Crystal & Space group & System & Functional & Remark & Result & experiment \\
\hline
SnTi3 & No. 221 & -1.6% equibiaxial strain in (001) & vdW-DF2 & - & mean magnitude of the group velocity on the Fermi surface 1.695 10⁵ m/s; strain energy E_s 2.319 meV/atom; ⟨σ_∥⟩ (tension positive) -0.985 GPa & - \\
MoZrN2 & No. 123 & - & DFT (LDA) & doubtful & mean magnitude of the group velocity on the Fermi surface 5.040 10⁵ m/s & - \\
RhSrBaGe & No. 160 & -1% equibiaxial strain in (0001) & optB88-vdW & doubtful & mean magnitude of the group velocity on the Fermi surface 2.294 10⁵ m/s & - \\
BaZrN2 & R-3m & +1.6% biaxial strain in the (10-10) plane, other dimensions held & DFT (LDA) & - & mean magnitude of the group velocity on the Fermi surface 3.036 10⁵ m/s & - \\
TaSrO2 & No. 12 & using the CaTaO2 cell parameters & r2SCAN+rVV10 & doubtful & mean magnitude of the group velocity on the Fermi surface 6.406 10⁵ m/s & - \\
RhTi & No. 123 & +1.5% uniaxial strain parallel to [001] & TM & - & mean magnitude of the group velocity on the Fermi surface 3.518 10⁵ m/s; strain energy E_s 1.340 meV/atom; stress along the uniaxial loading direction (positive for tension) 2.379 GPa & - \\
InNb3 & No. 123 & - & r2SCAN+SOC & doubtful & mean magnitude of the group velocity on the Fermi surface 3.211 10⁵ m/s & - \\
NiFe & Pm-3m & - & DFT-PBEsol & doubtful & mean magnitude of the group velocity on the Fermi surface 2.390 10⁵ m/s & - \\
Cu3Au-type Pt3V & - & +1% equibiaxial strain in (001) & DFT-PBEsol & doubtful & mean magnitude of the group velocity on the Fermi surface 2.466 10⁵ m/s & - \\
NiEu & No. 63 & using the EuPd cell parameters & optPBE-vdW & - & mean magnitude of the group velocity on the Fermi surface 0.425 10⁵ m/s; electron spin polarization in an energy window around E_F 92.07 %; maximum site-projected spin moment 6.565 μB & - \\
PdSrAs & No. 187 & - & AM05 & - & mean magnitude of the group velocity on the Fermi surface 5.361 10⁵ m/s & - \\
HfPo & No. 225 & - & DFT-HSE06 & doubtful & mean magnitude of the group velocity on the Fermi surface 6.192 10⁵ m/s & - \\
PdHf & No. 129 & +1.5% equibiaxial strain in (110) & optB88-vdW & doubtful & mean magnitude of the group velocity on the Fermi surface 2.428 10⁵ m/s & - \\
MoZr2Cd & No. 123 & - & LAK & doubtful & mean magnitude of the group velocity on the Fermi surface 3.426 10⁵ m/s & - \\
InCuPd2 & No. 123 & (110) biaxial strain, ε_∥ = +2%, ε_⊥ = 0 & r2SCAN+SOC & doubtful & mean magnitude of the group velocity on the Fermi surface 5.870 10⁵ m/s & - \\
In2CaSb & No. 123 & under an applied pressure of 3 GPa & HISS & doubtful & mean magnitude of the group velocity on the Fermi surface 7.889 10⁵ m/s & - \\
PdMn & No. 123 & - & DFT-PBEsol & not the ground state & mean magnitude of the group velocity on the Fermi surface 5.487 10⁵ m/s; electron spin polarization in an energy window around E_F -39.51 %; maximum site-projected spin moment 3.733 μB & PdMn (CuAuI type, P4/mmm): ordered moment 4.4 μB (for Mn, 298 K, neutron diffraction) \\
B2 IrTi & - & under an applied pressure of 4 GPa & r2SCAN+rVV10 & doubtful & mean magnitude of the group velocity on the Fermi surface 2.971 10⁵ m/s & - \\
Eu2PBr & No. 166 & - & DFT-PBEsol & - & mean magnitude of the group velocity on the Fermi surface 0.486 10⁵ m/s; electron spin polarization in an energy window around E_F 95.21 %; maximum site-projected spin moment 6.561 μB & - \\
CuAg & No. 123 & -2% uniaxial strain parallel to [100] & DFT-PBEsol & doubtful & mean magnitude of the group velocity on the Fermi surface 11.44 10⁵ m/s; stress along the uniaxial loading direction (positive for tension) -1.918 GPa & - \\
B2 AlIr & No. 221 & +1.5% uniaxial strain parallel to [001] & DFT (LDA) & doubtful & mean magnitude of the group velocity on the Fermi surface 4.133 10⁵ m/s & - \\
ordered GaTe0.5S0.5 & No. 123 & - & DFT-PBEsol & doubtful & mean magnitude of the group velocity on the Fermi surface 9.018 10⁵ m/s & - \\
rock-salt TaN & - & - & PBEsol+SOC & doubtful & mean magnitude of the group velocity on the Fermi surface 9.410 10⁵ m/s & - \\
InMnTa2 & No. 123 & - & DFT-r2SCAN & doubtful & mean magnitude of the group velocity on the Fermi surface 3.724 10⁵ m/s & - \\